DFT results

We ran r2SCAN meta-GGA on Pu3InCs2O12 (R-3m) and found that its total magnetic moment per atom is 0.3 μB per atom. When VNi14Si (P4/mmm) is calculated with r2SCAN meta-GGA, the mean atoms-in-molecules (AIM) charge on V is 1.14 e, the mean atoms-in-molecules (AIM) charge on Ni is -0.11 e and the mean atoms-in-molecules (AIM) charge on Si is 0.44 e. When RhV3Ta4 (P4/mmm) is calculated with r2SCAN meta-GGA, the minimum tantalum–vanadium bond distance d_min is 2.71 Å and the minimum tantalum–rhodium bond distance d_min is 2.74 Å. When tetragonal GdSi2 is calculated with r2SCAN meta-GGA, the electric field gradient (EFG) Vzz at gadolinium nuclei is 1.91 ×10²¹ V/m², the EFG asymmetry (Gd) is 0.07, the absolute value of the nuclear quadrupole coupling constant of gadolinium is 58.5 MHz, the highest pure quadrupole resonance frequency of gadolinium is 29.3 MHz, the electric field gradient (EFG) Vzz at silicon nuclei is -2.35 ×10²¹ V/m² and the EFG asymmetry (Si) is 0.23.